Relaxed structures from a DFT study of these cases:
- a layer of atomic H on the Ru(10-11) surface; 15.1 H atoms/nm²
- subsurface interstitial H under the Ru(10-11) surface
- inward diffusion of H at the Ru(10-11) surface
- outward diffusion of H at the Ru(10-11) surface
- the transition state for diffusion of H into the Ru(10-11) surface

They can include metastable forms, forms that only their symmetry keeps from distorting, and reference structures, such as a clean host or a free molecule. Many lattices were held, and may come from another functional. Learned potentials proposed many of the starting structures, and made any amorphous part.

A slab (10 H and 60 Ru atoms), relaxed in rev-vdW-DF2 with the first 20 atoms held:
70
Lattice="8.3445 0 0 -2.6488 7.9129 0 0 0 24.1" pbc="T T F"
Ru 7.756 1.501 5.5
Ru 5.557 3.083 5.5
Ru 3.358 4.666 5.5
Ru 1.16 6.248 5.5
Ru -1.039 7.831 5.5
Ru 4.023 0.952 5.843
Ru 1.825 2.535 5.843
Ru -0.374 4.117 5.843
Ru 5.772 5.7 5.843
Ru 3.573 7.283 5.843
Ru 5.997 1.376 7.556
Ru 3.798 2.958 7.556
Ru 1.6 4.541 7.556
Ru -0.599 6.123 7.556
Ru 5.547 7.706 7.556
Ru 2.264 0.827 7.899
Ru 0.066 2.41 7.899
Ru 6.212 3.992 7.899
Ru 4.013 5.575 7.899
Ru 1.814 7.158 7.899
Ru 4.238 1.25 9.622
Ru 2.04 2.834 9.621
Ru -0.16 4.416 9.622
Ru 5.987 5.999 9.622
Ru 3.789 7.582 9.622
Ru 0.505 0.701 9.96
Ru 6.649 2.282 9.961
Ru 4.451 3.865 9.961
Ru 2.253 5.448 9.961
Ru 0.054 7.03 9.961
Ru 2.477 1.123 11.668
Ru 0.279 2.705 11.668
Ru 6.424 4.287 11.669
Ru 4.225 5.87 11.668
Ru 2.027 7.453 11.668
Ru 7.096 0.584 12.022
Ru 4.897 2.166 12.023
Ru 2.698 3.748 12.023
Ru 0.499 5.331 12.023
Ru -1.699 6.914 12.022
Ru 0.702 0.976 13.738
Ru 6.849 2.559 13.739
Ru 4.65 4.141 13.738
Ru 2.45 5.724 13.738
Ru 0.253 7.307 13.738
Ru 5.325 0.441 14.077
Ru 3.125 2.024 14.078
Ru 0.927 3.606 14.078
Ru -1.272 5.19 14.078
Ru 4.874 6.771 14.077
Ru 7.323 0.899 15.757
Ru 5.124 2.482 15.758
Ru 2.925 4.064 15.759
Ru 0.727 5.647 15.758
Ru -1.472 7.229 15.758
Ru 3.585 0.342 16.081
Ru 1.385 1.924 16.081
Ru -0.813 3.509 16.081
Ru 5.333 5.091 16.08
Ru 3.135 6.673 16.08
H 5.083 0.104 17.034
H 0.396 0.55 16.952
H 2.883 1.686 17.034
H 6.542 2.133 16.952
H 0.684 3.268 17.034
H 4.343 3.715 16.952
H -1.515 4.852 17.035
H 2.144 5.298 16.952
H 4.631 6.433 17.036
H -0.054 6.881 16.952

A slab (10 H and 60 Ru atoms), relaxed in rev-vdW-DF2 with the first 20 atoms held:
70
Lattice="8.3445 0 0 -2.6488 7.9129 0 0 0 24.1" pbc="T T F"
Ru 7.756 1.501 5.5
Ru 5.557 3.083 5.5
Ru 3.358 4.666 5.5
Ru 1.16 6.248 5.5
Ru -1.039 7.831 5.5
Ru 4.023 0.952 5.843
Ru 1.825 2.535 5.843
Ru -0.374 4.117 5.843
Ru 5.772 5.7 5.843
Ru 3.573 7.283 5.843
Ru 5.997 1.376 7.556
Ru 3.798 2.958 7.556
Ru 1.6 4.541 7.556
Ru -0.599 6.123 7.556
Ru 5.547 7.706 7.556
Ru 2.264 0.827 7.899
Ru 0.066 2.41 7.899
Ru 6.212 3.992 7.899
Ru 4.013 5.575 7.899
Ru 1.814 7.158 7.899
Ru 4.239 1.252 9.62
Ru 2.04 2.835 9.62
Ru -0.159 4.418 9.62
Ru 5.988 6 9.62
Ru 3.789 7.582 9.62
Ru 0.506 0.703 9.959
Ru 6.651 2.285 9.96
Ru 4.452 3.868 9.96
Ru 2.254 5.45 9.96
Ru 0.055 7.033 9.96
Ru 2.478 1.124 11.663
Ru 0.278 2.707 11.663
Ru 6.424 4.288 11.663
Ru 4.226 5.872 11.663
Ru 2.027 7.453 11.663
Ru 7.093 0.581 12.021
Ru 4.895 2.163 12.022
Ru 2.696 3.746 12.022
Ru 0.497 5.329 12.022
Ru -1.701 6.911 12.021
Ru 0.712 0.99 13.734
Ru 6.857 2.572 13.735
Ru 4.659 4.155 13.735
Ru 2.46 5.738 13.735
Ru 0.262 7.32 13.736
Ru 5.324 0.441 14.09
Ru 3.125 2.024 14.09
Ru 0.926 3.607 14.09
Ru -1.273 5.189 14.09
Ru 4.873 6.772 14.089
Ru 7.33 0.911 15.766
Ru 5.13 2.493 15.767
Ru 2.934 4.076 15.767
Ru 0.734 5.657 15.767
Ru -1.465 7.241 15.766
Ru 3.577 0.331 16.084
Ru 1.378 1.915 16.083
Ru -0.822 3.498 16.084
Ru 5.325 5.08 16.084
Ru 3.127 6.663 16.084
H 1.951 0.393 17.068
H 4.439 1.525 17.089
H -0.247 1.976 17.069
H 2.241 3.109 17.087
H 5.898 3.559 17.07
H 0.042 4.69 17.089
H 3.7 5.142 17.07
H 6.189 6.273 17.088
H 1.501 6.723 17.07
H 3.989 7.857 17.088

A slab (10 H and 60 Ru atoms), relaxed in rev-vdW-DF2 with the first 20 atoms held:
70
Lattice="8.3445 0 0 -2.6488 7.9129 0 0 0 24.1" pbc="T T F"
Ru 7.756 1.501 5.5
Ru 5.557 3.083 5.5
Ru 3.358 4.666 5.5
Ru 1.16 6.248 5.5
Ru -1.039 7.831 5.5
Ru 4.023 0.952 5.843
Ru 1.825 2.535 5.843
Ru -0.374 4.117 5.843
Ru 5.772 5.7 5.843
Ru 3.573 7.283 5.843
Ru 5.997 1.376 7.556
Ru 3.798 2.958 7.556
Ru 1.6 4.541 7.556
Ru -0.599 6.123 7.556
Ru 5.547 7.706 7.556
Ru 2.264 0.827 7.899
Ru 0.066 2.41 7.899
Ru 6.212 3.992 7.899
Ru 4.013 5.575 7.899
Ru 1.814 7.158 7.899
Ru 4.239 1.252 9.623
Ru 2.04 2.835 9.623
Ru -0.159 4.418 9.62
Ru 5.986 6 9.619
Ru 3.788 7.581 9.622
Ru 0.505 0.702 9.96
Ru 6.648 2.284 9.958
Ru 4.452 3.865 9.961
Ru 2.252 5.45 9.962
Ru 0.056 7.032 9.96
Ru 2.479 1.123 11.67
Ru 0.277 2.707 11.664
Ru 6.421 4.286 11.667
Ru 4.225 5.869 11.665
Ru 2.025 7.453 11.674
Ru 7.089 0.582 12.021
Ru 4.896 2.166 12.029
Ru 2.694 3.743 12.027
Ru 0.497 5.332 12.022
Ru -1.696 6.912 12.018
Ru 0.703 0.975 13.718
Ru 6.857 2.565 13.736
Ru 4.65 4.15 13.738
Ru 2.449 5.733 13.741
Ru 0.254 7.309 13.74
Ru 5.317 0.451 14.097
Ru 3.122 2.015 14.098
Ru 0.925 3.602 14.073
Ru -1.268 5.195 14.078
Ru 4.871 6.774 14.052
Ru 7.337 0.892 15.744
Ru -1.489 7.246 15.744
Ru 5.131 2.508 15.793
Ru 2.927 4.065 15.759
Ru 0.731 5.641 15.76
Ru 1.356 1.918 16.063
Ru -0.795 3.498 16.082
Ru 5.327 5.116 16.066
Ru 3.155 6.654 16.076
Ru 3.552 0.337 16.185
H 4.982 6.935 16.645
H 6.546 2.133 16.952
H 4.363 3.718 16.957
H -1.54 4.811 17.037
H 2.152 5.272 16.952
H -0.083 6.86 16.954
H 4.4 1.563 17.094
H 0.665 3.219 17.081
H 2.258 7.701 17.19
H 2.529 1.311 17.258

A slab (10 H and 60 Ru atoms), relaxed in rev-vdW-DF2 with the first 20 atoms held:
70
Lattice="8.3445 0 0 -2.6488 7.9129 0 0 0 24.1" pbc="T T F"
Ru 7.756 1.501 5.5
Ru 5.557 3.083 5.5
Ru 3.358 4.666 5.5
Ru 1.16 6.248 5.5
Ru -1.039 7.831 5.5
Ru 4.023 0.952 5.843
Ru 1.825 2.535 5.843
Ru -0.374 4.117 5.843
Ru 5.772 5.7 5.843
Ru 3.573 7.283 5.843
Ru 5.997 1.376 7.556
Ru 3.798 2.958 7.556
Ru 1.6 4.541 7.556
Ru -0.599 6.123 7.556
Ru 5.547 7.706 7.556
Ru 2.264 0.827 7.899
Ru 0.066 2.41 7.899
Ru 6.212 3.992 7.899
Ru 4.013 5.575 7.899
Ru 1.814 7.158 7.899
Ru 4.237 1.25 9.621
Ru 2.039 2.833 9.62
Ru -0.16 4.415 9.622
Ru 5.987 5.999 9.619
Ru 3.789 7.582 9.619
Ru 0.505 0.703 9.962
Ru 6.649 2.282 9.96
Ru 4.449 3.865 9.959
Ru 2.252 5.446 9.959
Ru 0.054 7.028 9.962
Ru 2.475 1.121 11.672
Ru 0.279 2.704 11.673
Ru 6.422 4.286 11.665
Ru 4.224 5.87 11.663
Ru 2.026 7.451 11.668
Ru 7.098 0.58 12.023
Ru 4.894 2.158 12.023
Ru 2.693 3.746 12.023
Ru 0.495 5.326 12.025
Ru -1.703 6.913 12.021
Ru 0.7 0.972 13.741
Ru 6.849 2.562 13.738
Ru 4.656 4.138 13.719
Ru 2.45 5.734 13.73
Ru 0.249 7.305 13.732
Ru 5.326 0.446 14.071
Ru 3.118 2.019 14.089
Ru 0.932 3.598 14.089
Ru -1.277 5.187 14.078
Ru 4.875 6.766 14.083
Ru 5.11 2.495 15.734
Ru 2.961 4.092 15.744
Ru 7.327 0.904 15.759
Ru 0.726 5.642 15.75
Ru -1.468 7.231 15.76
Ru 3.599 0.328 16.086
Ru -0.839 3.517 16.092
Ru 5.329 5.076 16.065
Ru 3.142 6.678 16.081
Ru 1.404 1.928 16.186
H 6.512 2.165 16.945
H 2.185 5.278 16.939
H -0.035 6.844 16.946
H 5.105 0.119 17.039
H 0.368 0.538 16.959
H 2.384 3.077 17.078
H -1.574 4.801 17.095
H 4.579 6.342 17.087
H 2.721 1.335 17.241
H 0.468 3.068 17.193

A slab (10 H and 60 Ru atoms), relaxed in rev-vdW-DF2 with the first 20 atoms held:
70
Lattice="8.3445 0 0 -2.6488 7.9129 0 0 0 24.1" pbc="T T F"
Ru 7.756 1.501 5.5
Ru 5.557 3.083 5.5
Ru 3.358 4.666 5.5
Ru 1.16 6.248 5.5
Ru -1.039 7.831 5.5
Ru 4.023 0.952 5.843
Ru 1.825 2.535 5.843
Ru -0.374 4.117 5.843
Ru 5.772 5.7 5.843
Ru 3.573 7.283 5.843
Ru 5.997 1.376 7.556
Ru 3.798 2.958 7.556
Ru 1.6 4.541 7.556
Ru -0.599 6.123 7.556
Ru 5.547 7.706 7.556
Ru 2.264 0.827 7.899
Ru 0.066 2.41 7.899
Ru 6.212 3.992 7.899
Ru 4.013 5.575 7.899
Ru 1.814 7.158 7.899
Ru 4.238 1.25 9.622
Ru 2.039 2.833 9.62
Ru -0.159 4.416 9.621
Ru 5.986 5.999 9.622
Ru 3.788 7.582 9.623
Ru 0.503 0.702 9.96
Ru 6.649 2.282 9.957
Ru 4.45 3.866 9.96
Ru 2.252 5.45 9.96
Ru 0.056 7.031 9.963
Ru 2.475 1.119 11.665
Ru 0.276 2.703 11.667
Ru 6.422 4.286 11.665
Ru 4.224 5.871 11.666
Ru 2.025 7.452 11.672
Ru 7.094 0.583 12.027
Ru 4.897 2.162 12.021
Ru 2.694 3.747 12.019
Ru 0.497 5.332 12.024
Ru -1.703 6.911 12.024
Ru 0.703 0.981 13.74
Ru 6.852 2.567 13.739
Ru 4.646 4.141 13.721
Ru 2.451 5.722 13.746
Ru 0.251 7.306 13.751
Ru 5.323 0.432 14.07
Ru 3.122 2.021 14.055
Ru 0.928 3.607 14.073
Ru -1.285 5.187 14.077
Ru 4.872 6.763 14.08
Ru 2.936 4.047 15.744
Ru 7.34 0.917 15.783
Ru 5.119 2.51 15.767
Ru 0.708 5.631 15.76
Ru -1.48 7.227 15.762
Ru 3.559 0.33 16.105
Ru 1.402 1.916 16.074
Ru -0.824 3.524 16.086
Ru 5.315 5.082 16.07
Ru 3.123 6.638 16.13
H 5.521 0.691 16.174
H 3.254 2.207 16.62
H 0.403 0.535 16.964
H 6.573 2.242 16.997
H 0.694 3.276 17.002
H 2.246 5.253 16.969
H -0.117 6.916 16.961
H -1.566 4.828 17.064
H 4.566 6.321 17.13
H 2.038 7.451 17.289

A slab (10 H and 60 Ru atoms), relaxed in rev-vdW-DF2 with the first 20 atoms held:
70
Lattice="8.3445 0 0 -2.6488 7.9129 0 0 0 24.1" pbc="T T F"
Ru 7.756 1.501 5.5
Ru 5.557 3.083 5.5
Ru 3.358 4.666 5.5
Ru 1.16 6.248 5.5
Ru -1.039 7.831 5.5
Ru 4.023 0.952 5.843
Ru 1.825 2.535 5.843
Ru -0.374 4.117 5.843
Ru 5.772 5.7 5.843
Ru 3.573 7.283 5.843
Ru 5.997 1.376 7.556
Ru 3.798 2.958 7.556
Ru 1.6 4.541 7.556
Ru -0.599 6.123 7.556
Ru 5.547 7.706 7.556
Ru 2.264 0.827 7.899
Ru 0.066 2.41 7.899
Ru 6.212 3.992 7.899
Ru 4.013 5.575 7.899
Ru 1.814 7.158 7.899
Ru 4.239 1.25 9.621
Ru 2.039 2.833 9.621
Ru -0.158 4.418 9.62
Ru 5.987 5.999 9.623
Ru 3.79 7.583 9.619
Ru 0.504 0.701 9.961
Ru 6.652 2.282 9.958
Ru 4.452 3.865 9.961
Ru 2.253 5.449 9.958
Ru 0.055 7.03 9.962
Ru 2.474 1.117 11.661
Ru 0.278 2.701 11.674
Ru 6.426 4.285 11.667
Ru 4.225 5.87 11.667
Ru 2.024 7.449 11.674
Ru 7.091 0.579 12.023
Ru 4.897 2.161 12.022
Ru 2.696 3.745 12.022
Ru 0.498 5.324 12.022
Ru -1.702 6.908 12.024
Ru 0.675 0.983 13.727
Ru 6.851 2.56 13.746
Ru 4.654 4.145 13.723
Ru 2.453 5.725 13.746
Ru 0.27 7.281 13.727
Ru 3.144 2.047 14.047
Ru 5.338 0.439 14.084
Ru 0.923 3.617 14.085
Ru -1.273 5.182 14.093
Ru 4.869 6.766 14.092
H 2.159 0.679 15.026
Ru 7.317 0.901 15.781
Ru 5.121 2.495 15.751
Ru 2.943 4.064 15.751
Ru 0.734 5.64 15.781
Ru -1.488 7.205 15.814
Ru 3.629 0.353 16.127
Ru 1.384 1.969 16.127
Ru -0.828 3.512 16.096
Ru 5.32 5.07 16.066
Ru 3.146 6.658 16.096
H 3.203 2.13 16.712
H 0.395 0.551 16.977
H 6.511 2.153 16.969
H 2.176 5.275 16.969
H -0.052 6.878 16.976
H 5.093 0.061 17.096
H 0.643 3.266 17.095
H -1.573 4.81 17.076
H 4.614 6.365 17.076

A slab (10 H and 60 Ru atoms), relaxed in rev-vdW-DF2 with the first 20 atoms held:
70
Lattice="8.3445 0 0 -2.6488 7.9129 0 0 0 24.1" pbc="T T F"
Ru 7.756 1.501 5.5
Ru 5.557 3.083 5.5
Ru 3.358 4.666 5.5
Ru 1.16 6.248 5.5
Ru -1.039 7.831 5.5
Ru 4.023 0.952 5.843
Ru 1.825 2.535 5.843
Ru -0.374 4.117 5.843
Ru 5.772 5.7 5.843
Ru 3.573 7.283 5.843
Ru 5.997 1.376 7.556
Ru 3.798 2.958 7.556
Ru 1.6 4.541 7.556
Ru -0.599 6.123 7.556
Ru 5.547 7.706 7.556
Ru 2.264 0.827 7.899
Ru 0.066 2.41 7.899
Ru 6.212 3.992 7.899
Ru 4.013 5.575 7.899
Ru 1.814 7.158 7.899
Ru 4.237 1.25 9.619
Ru 2.041 2.831 9.622
Ru -0.16 4.417 9.623
Ru 5.987 5.998 9.62
Ru 3.786 7.579 9.619
Ru 0.502 0.701 9.963
Ru 6.651 2.28 9.961
Ru 4.452 3.865 9.962
Ru 2.252 5.447 9.96
Ru 0.054 7.03 9.963
Ru 2.473 1.116 11.671
Ru 0.283 2.708 11.669
Ru 6.423 4.282 11.67
Ru 4.226 5.866 11.667
Ru 2.022 7.45 11.67
Ru 7.094 0.578 11.995
Ru 4.891 2.162 12.015
Ru 2.696 3.746 12.024
Ru 0.498 5.33 12.031
Ru -1.697 6.903 12.02
Ru 0.747 0.979 13.748
Ru 6.839 2.601 13.743
Ru 4.65 4.128 13.732
Ru 2.451 5.721 13.75
Ru 0.246 7.303 13.754
H 7.173 0.681 13.953
Ru 5.286 0.434 14.093
Ru 3.131 2.02 14.071
Ru 0.928 3.609 14.082
Ru -1.279 5.188 14.096
Ru 4.881 6.719 14.098
Ru 7.329 0.9 15.822
Ru 5.109 2.501 15.767
Ru 2.942 4.056 15.756
Ru 0.726 5.644 15.775
Ru -1.459 7.228 15.789
Ru 3.579 0.35 16.091
Ru 1.405 1.92 16.091
Ru -0.83 3.513 16.104
Ru 5.323 5.074 16.086
Ru 3.138 6.647 16.106
H 3.245 2.174 16.645
H 5.08 0.081 17.042
H 0.39 0.55 16.988
H 6.529 2.145 16.984
H 0.676 3.263 17.033
H 2.167 5.279 16.971
H -0.057 6.871 16.976
H -1.559 4.823 17.083
H 4.596 6.362 17.099

A slab (10 H and 60 Ru atoms), relaxed in rev-vdW-DF2 with the first 20 atoms held:
70
Lattice="8.3445 0 0 -2.6488 7.9129 0 0 0 24.1" pbc="T T F"
Ru 7.756 1.501 5.5
Ru 5.557 3.083 5.5
Ru 3.358 4.666 5.5
Ru 1.16 6.248 5.5
Ru -1.039 7.831 5.5
Ru 4.023 0.952 5.843
Ru 1.825 2.535 5.843
Ru -0.374 4.117 5.843
Ru 5.772 5.7 5.843
Ru 3.573 7.283 5.843
Ru 5.997 1.376 7.556
Ru 3.798 2.958 7.556
Ru 1.6 4.541 7.556
Ru -0.599 6.123 7.556
Ru 5.547 7.706 7.556
Ru 2.264 0.827 7.899
Ru 0.066 2.41 7.899
Ru 6.212 3.992 7.899
Ru 4.013 5.575 7.899
Ru 1.814 7.158 7.899
Ru 4.237 1.251 9.619
Ru 2.04 2.833 9.622
Ru -0.16 4.415 9.624
Ru 5.986 6.001 9.623
Ru 3.79 7.582 9.619
Ru 0.502 0.703 9.957
Ru 6.649 2.281 9.961
Ru 4.453 3.865 9.957
Ru 2.253 5.449 9.959
Ru 0.054 7.031 9.962
Ru 2.471 1.123 11.67
Ru 0.274 2.698 11.667
Ru 6.419 4.282 11.663
Ru 4.227 5.868 11.669
Ru 2.022 7.449 11.671
Ru 7.094 0.573 12.019
Ru 4.889 2.159 12.015
Ru 2.693 3.75 12.018
Ru 0.497 5.331 12.035
Ru -1.699 6.909 12.023
Ru 6.815 2.514 13.717
Ru 4.65 4.137 13.736
Ru 2.465 5.736 13.744
Ru 0.261 7.322 13.75
Ru 0.697 0.98 13.755
Ru 5.326 0.438 14.093
Ru 3.124 2.016 14.076
Ru 1.025 3.602 14.059
Ru -1.317 5.275 14.061
Ru 4.865 6.764 14.101
H -0.623 3.765 14.63
Ru 7.324 0.897 15.791
Ru 5.113 2.498 15.769
Ru 2.948 4.063 15.77
Ru 0.721 5.645 15.772
Ru -1.465 7.243 15.783
Ru 3.574 0.35 16.082
Ru 1.398 1.925 16.092
Ru 5.329 5.083 16.087
Ru 3.139 6.652 16.097
Ru -0.846 3.493 16.28
H 3.248 2.184 16.632
H 5.073 0.079 17.033
H 0.39 0.543 16.979
H 6.491 2.11 17.025
H 2.147 5.277 16.965
H -0.055 6.861 16.968
H 4.589 6.355 17.099
H 0.657 3.171 17.175
H 6.704 4.776 17.217

A slab (10 H and 60 Ru atoms), relaxed in rev-vdW-DF2 with the first 20 atoms held:
70
Lattice="8.3445 0 0 -2.6488 7.9129 0 0 0 24.1" pbc="T T F"
Ru 7.756 1.501 5.5
Ru 5.557 3.083 5.5
Ru 3.358 4.666 5.5
Ru 1.16 6.248 5.5
Ru -1.039 7.831 5.5
Ru 4.023 0.952 5.843
Ru 1.825 2.535 5.843
Ru -0.374 4.117 5.843
Ru 5.772 5.7 5.843
Ru 3.573 7.283 5.843
Ru 5.997 1.376 7.556
Ru 3.798 2.958 7.556
Ru 1.6 4.541 7.556
Ru -0.599 6.123 7.556
Ru 5.547 7.706 7.556
Ru 2.264 0.827 7.899
Ru 0.066 2.41 7.899
Ru 6.212 3.992 7.899
Ru 4.013 5.575 7.899
Ru 1.814 7.158 7.899
Ru 4.242 1.256 9.619
Ru 2.039 2.833 9.623
Ru -0.157 4.412 9.622
Ru 5.982 5.998 9.622
Ru 3.789 7.581 9.624
Ru 0.053 7.027 9.929
Ru 0.497 0.705 9.961
Ru 6.651 2.282 9.964
Ru 4.451 3.866 9.966
Ru 2.258 5.443 9.957
Ru 2.467 1.159 11.67
Ru 0.277 2.698 11.677
Ru 6.419 4.28 11.676
Ru 4.22 5.868 11.673
Ru 2.067 7.456 11.674
H 0.168 7.191 11.86
Ru 7.101 0.582 12.035
Ru 4.901 2.166 12.026
Ru 2.694 3.752 12.029
Ru 0.503 5.29 12.037
Ru -1.739 6.903 12.038
Ru 4.647 4.138 13.738
Ru 0.697 0.98 13.767
Ru 6.85 2.558 13.754
Ru 2.457 5.721 13.762
Ru 0.256 7.305 13.802
Ru 5.331 0.44 14.097
Ru 3.122 2.023 14.077
Ru 0.925 3.608 14.093
Ru -1.282 5.176 14.105
Ru 4.872 6.761 14.098
Ru 7.322 0.893 15.784
Ru 5.113 2.495 15.762
Ru 2.943 4.054 15.763
Ru 0.723 5.644 15.788
Ru -1.47 7.229 15.787
Ru 3.577 0.354 16.097
Ru 1.396 1.918 16.095
Ru -0.832 3.503 16.103
Ru 5.322 5.072 16.086
Ru 3.142 6.652 16.109
H 3.237 2.183 16.642
H 5.089 0.095 17.032
H 0.393 0.55 16.979
H 6.52 2.148 16.974
H 0.673 3.268 17.034
H 2.175 5.28 16.978
H -0.055 6.877 16.981
H -1.57 4.793 17.096
H 4.615 6.377 17.087

A slab (10 H and 60 Ru atoms), relaxed in rev-vdW-DF2 with the first 20 atoms held:
70
Lattice="8.3445 0 0 -2.6488 7.9129 0 0 0 24.1" pbc="T T F"
Ru 7.756 1.501 5.5
Ru 5.557 3.083 5.5
Ru 3.358 4.666 5.5
Ru 1.16 6.248 5.5
Ru -1.039 7.831 5.5
Ru 4.023 0.952 5.843
Ru 1.825 2.535 5.843
Ru -0.374 4.117 5.843
Ru 5.772 5.7 5.843
Ru 3.573 7.283 5.843
Ru 5.997 1.376 7.556
Ru 3.798 2.958 7.556
Ru 1.6 4.541 7.556
Ru -0.599 6.123 7.556
Ru 5.547 7.706 7.556
Ru 2.264 0.827 7.899
Ru 0.066 2.41 7.899
Ru 6.212 3.992 7.899
Ru 4.013 5.575 7.899
Ru 1.814 7.158 7.899
Ru 4.237 1.249 9.624
Ru 2.04 2.832 9.623
Ru -0.159 4.417 9.623
Ru 5.986 5.997 9.625
Ru 3.789 7.582 9.615
Ru 0.504 0.702 9.965
Ru 6.651 2.282 9.962
Ru 4.452 3.859 9.958
Ru 2.25 5.446 9.956
Ru 0.048 7.029 9.96
Ru 4.241 5.84 11.649
Ru 2.477 1.12 11.672
Ru 0.281 2.708 11.676
Ru 6.425 4.288 11.672
Ru 1.993 7.457 11.652
Ru 7.117 0.61 12.015
Ru 4.895 2.168 12.024
Ru 2.695 3.74 12.026
Ru 0.491 5.327 12.031
Ru -1.694 6.909 12.029
H 3.458 7.12 12.867
Ru 4.65 4.13 13.741
Ru 0.71 0.981 13.759
Ru 6.851 2.568 13.754
Ru 2.434 5.699 13.771
Ru 0.248 7.304 13.76
Ru 5.314 0.467 14.117
Ru 3.126 2.017 14.073
Ru 0.923 3.605 14.088
Ru -1.281 5.184 14.097
Ru 4.903 6.758 14.122
Ru 7.326 0.898 15.792
Ru 5.113 2.495 15.77
Ru 2.943 4.055 15.76
Ru 0.725 5.645 15.781
Ru -1.465 7.233 15.789
Ru 3.578 0.351 16.092
Ru 1.4 1.919 16.089
Ru -0.832 3.509 16.102
Ru 5.326 5.073 16.084
Ru 3.142 6.654 16.114
H 3.239 2.168 16.653
H 0.4 0.551 16.981
H 6.523 2.154 16.98
H 0.687 3.282 17.015
H 2.176 5.29 16.979
H -0.052 6.881 16.982
H 5.071 0.075 17.054
H -1.559 4.81 17.088
H 4.604 6.366 17.097

A slab (10 H and 60 Ru atoms), relaxed in rev-vdW-DF2 with the first 20 atoms held:
70
Lattice="8.3445 0 0 -2.6488 7.9129 0 0 0 24.1" pbc="T T F"
Ru 7.756 1.501 5.5
Ru 5.557 3.083 5.5
Ru 3.358 4.666 5.5
Ru 1.16 6.248 5.5
Ru -1.039 7.831 5.5
Ru 4.023 0.952 5.843
Ru 1.825 2.535 5.843
Ru -0.374 4.117 5.843
Ru 5.772 5.7 5.843
Ru 3.573 7.283 5.843
Ru 5.997 1.376 7.556
Ru 3.798 2.958 7.556
Ru 1.6 4.541 7.556
Ru -0.599 6.123 7.556
Ru 5.547 7.706 7.556
Ru 2.264 0.827 7.899
Ru 0.066 2.41 7.899
Ru 6.212 3.992 7.899
Ru 4.013 5.575 7.899
Ru 1.814 7.158 7.899
Ru 4.238 1.25 9.624
Ru 2.036 2.833 9.624
Ru -0.158 4.411 9.619
Ru 5.982 5.997 9.621
Ru 3.791 7.579 9.624
Ru 0.506 0.701 9.959
Ru 6.654 2.271 9.953
Ru 4.44 3.865 9.955
Ru 2.252 5.451 9.957
Ru 0.057 7.032 9.969
Ru 6.38 4.224 11.633
Ru 2.481 1.134 11.674
Ru 0.279 2.698 11.677
Ru 4.22 5.869 11.674
Ru 2.036 7.462 11.678
Ru 7.093 0.582 12.041
Ru 4.891 2.152 12.033
Ru 2.697 3.745 12.035
Ru 0.588 5.327 12.011
Ru -1.732 6.994 12.011
H -1.085 5.448 12.502
Ru 4.646 4.133 13.747
Ru 0.701 0.996 13.771
Ru 6.846 2.557 13.764
Ru 2.47 5.731 13.768
Ru 0.258 7.309 13.766
Ru 5.327 0.439 14.093
Ru 3.123 2.019 14.075
Ru 0.922 3.618 14.097
Ru 4.883 6.762 14.102
Ru -1.284 5.174 14.213
Ru 7.326 0.896 15.785
Ru 5.111 2.492 15.764
Ru 2.944 4.061 15.764
Ru 0.734 5.651 15.81
Ru -1.467 7.244 15.808
Ru 3.576 0.351 16.095
Ru 1.401 1.926 16.098
Ru -0.827 3.499 16.128
Ru 5.314 5.076 16.11
Ru 3.145 6.659 16.112
H 3.241 2.168 16.648
H 5.081 0.103 17.034
H 0.396 0.571 16.992
H 6.52 2.131 16.978
H 0.695 3.285 17.04
H 2.196 5.293 16.993
H -0.063 6.868 16.996
H 4.62 6.403 17.094
H 6.726 4.728 17.156

A slab (10 H and 60 Ru atoms), relaxed in rev-vdW-DF2 with the first 20 atoms held:
70
Lattice="8.3445 0 0 -2.6488 7.9129 0 0 0 24.1" pbc="T T F"
Ru 7.756 1.501 5.5
Ru 5.557 3.083 5.5
Ru 3.358 4.666 5.5
Ru 1.16 6.248 5.5
Ru -1.039 7.831 5.5
Ru 4.023 0.952 5.843
Ru 1.825 2.535 5.843
Ru -0.374 4.117 5.843
Ru 5.772 5.7 5.843
Ru 3.573 7.283 5.843
Ru 5.997 1.376 7.556
Ru 3.798 2.958 7.556
Ru 1.6 4.541 7.556
Ru -0.599 6.123 7.556
Ru 5.547 7.706 7.556
Ru 2.264 0.827 7.899
Ru 0.066 2.41 7.899
Ru 6.212 3.992 7.899
Ru 4.013 5.575 7.899
Ru 1.814 7.158 7.899
Ru 4.246 1.247 9.621
Ru 2.033 2.84 9.621
Ru -0.158 4.414 9.624
Ru 5.985 5.996 9.615
Ru 3.786 7.582 9.624
Ru 0.499 0.699 9.958
Ru 6.653 2.28 9.963
Ru 4.453 3.867 9.965
Ru 2.249 5.451 9.963
Ru 0.054 7.025 9.959
Ru 2.516 1.177 11.602
Ru 0.278 2.698 11.682
Ru 6.426 4.276 11.678
Ru 4.213 5.868 11.679
Ru 2.02 7.451 11.682
Ru 7.085 0.579 12.032
Ru 4.907 2.167 12.029
Ru 2.695 3.758 12.029
Ru 0.499 5.32 12.032
Ru -1.74 6.858 11.998
H 1.809 0.193 12.843
Ru 4.647 4.136 13.739
Ru 0.632 1.03 13.827
Ru 6.844 2.563 13.753
Ru 2.457 5.72 13.753
Ru 0.326 7.256 13.828
Ru 5.343 0.44 14.101
Ru 3.119 2.015 14.074
Ru 0.919 3.624 14.099
Ru -1.281 5.178 14.107
Ru 4.868 6.758 14.106
Ru 7.319 0.891 15.809
Ru 5.106 2.496 15.764
Ru 2.946 4.052 15.762
Ru 0.721 5.64 15.809
Ru -1.466 7.237 15.796
Ru 3.587 0.356 16.118
Ru 1.398 1.932 16.117
Ru -0.837 3.506 16.113
Ru 5.322 5.073 16.087
Ru 3.142 6.649 16.113
H 3.233 2.172 16.665
H 5.108 0.086 17.048
H 0.4 0.555 16.997
H 6.501 2.17 16.985
H 0.659 3.287 17.048
H 2.194 5.271 16.985
H -0.051 6.885 16.997
H -1.567 4.8 17.098
H 4.603 6.369 17.096
